Computed values

When Be on Ga's site next to a vacancy of As in zinc-blende GaAs [F-43m] (charge +2, atom: As with 1 Be at 2.21 Å and 3 Ga at 2.45 to 2.47 Å, 2.2 Å from the defect) is calculated with r²SCAN ΔSCF (remark: such values missed their lab check; one k-point can split like atoms by about 0.3 eV), the As 3d binding energy shift with respect to the pristine bulk is 0.25 eV, the initial-state contribution to the As 3d core-level shift relative to the perfect crystal is 0.17 eV and the final-state term of the As 3d CLS (referenced to the defect-free bulk) is 0.08 eV.